First-principles data

At the PBE0-D3(BJ)//ωB97X-D3(BJ) level, the product complex of the gas-phase protolysis IrCp(CO)2 + N2H4 → Ir(NH2NH)(CO)2 + CpH (spin singlet) (remark: not checked against measurements) shows a H_rel (298 K, separated reactants as zero) of 65.1 kJ mol⁻¹.

At the PW6B95-D3(BJ)//ωB97X-D3(BJ) level, an intermediate of the gas-phase silylation Ir(acac)(CO)2 + SiHCl3 → Ir(SiCl3)(CO)2 + Hacac (singlet, whose only reacting bonds are the old Ir-O and the new Ir-Si; Hacac: acetylacetone (enol), acac: acetylacetonate) (remark: not checked against measurements) shows a H_rel (298 K, separated reactants as zero) of -43.4 kJ mol⁻¹.

According to PBE0-D3(BJ)//ωB97X-D3(BJ), the reactant complex (RC) for the abstraction Zn(C2H5)2(g) + H(g) → Zn(C2H4)(C2H5)(g) + H2(g) (doublet state) (remark: not checked against measurements) has a H_rel (298 K, separated reactants as zero) of -69.1 kJ mol⁻¹.

According to PBE0-D3(BJ)//ωB97X-D3(BJ), the pre-reaction complex for the gas-phase reaction MoOF4 + Si(NH2)4 → MoO(NHSi(NH2)3)F3 + HF (singlet; second reactant: a molecular model of an amino group; surface modeled: silicon nitride) (remark: not checked against measurements) has a H_rel (298 K, separated reactants as zero) of -95.6 kJ mol⁻¹.

According to PW6B95-D3(BJ)//ωB97X-D3(BJ), the reactant complex of the gas-phase oxidative addition Rh(Me-amd)(CO) + NH3 → RhH(Me-amd)(NH2)(CO) (singlet; Me-amd: N,N'-dimethylacetamidinate) (remark: not checked against measurements) has a H_rel (298 K, separated reactants as zero) of -128.1 kJ mol⁻¹.

According to PW6B95-D3(BJ)//ωB97X-D3(BJ), the product complex of the gas-phase reaction Hf(CH3O)3Cp + C6H5OH → Hf(OC6H5)(CH3O)2Cp + CH3OH (singlet; second reactant: a molecular model of a phenolic hydroxyl; surface modeled: an oxidised carbon mask, or a resist) (remark: not checked against measurements) has a H_rel (298 K, separated reactants as zero) of -50.3 kJ mol⁻¹.

At the r2SCAN-D4//ωB97X-D3(BJ) level, the reactant complex of the gas-phase ligand exchange Ir(acac)(CO)2 + BCl3 → IrCl(CO)2 + BCl2OC(CH3)(CHC(CH3)(O)) (singlet; acac: acetylacetonate) (remark: not checked against measurements) shows a H_rel (298 K, separated reactants as zero) of -0.3 kJ mol⁻¹.

According to PBE0-D3(BJ)//ωB97X-D3(BJ), the product complex of the gas-phase protolysis Rh(C2H4)2Cp + CH3OH → Rh(C2H4)2(CH3O) + CpH (singlet) (remark: not checked against measurements) has a H_rel (298 K, separated reactants as zero) of 99.4 kJ mol⁻¹.

According to ωB97M-V//ωB97X-D3(BJ), the reactant complex of the gas-phase ligand exchange Ru(C2H5)Cp(CO)2 + AlH3 → RuHCp(CO)2 + AlH2(C2H5) (spin singlet) (remark: not checked against measurements) has a H_rel (298 K, separated reactants as zero) of -34.6 kJ mol⁻¹.

According to PW6B95-D3(BJ)//ωB97X-D3(BJ), the reactant complex of the gas-phase oxidative addition Pt(CH3)2(cod) + HCl → PtH(CH3)2(cod)Cl (singlet; cod: 1,5-cyclooctadiene) (remark: not checked against measurements) has a H_rel (298 K, separated reactants as zero) of -26.6 kJ mol⁻¹.

According to PW6B95-D3(BJ)//ωB97X-D3(BJ), an intermediate of the gas-phase ligand exchange HfF4 + AlH3 → HfHF3 + AlH2F (singlet, with both the old and the new bonds) (remark: not checked against measurements) has a H_rel (298 K, separated reactants as zero) of -111.7 kJ mol⁻¹.

At the PW6B95-D3(BJ)//ωB97X-D3(BJ) level, the reactant complex of the gas-phase protolysis CuCl + (CH3)3CNH2 → Cu((CH3)3CNH) + HCl (spin singlet) (remark: not checked against measurements) shows a H_rel (298 K, separated reactants as zero) of -176.1 kJ mol⁻¹.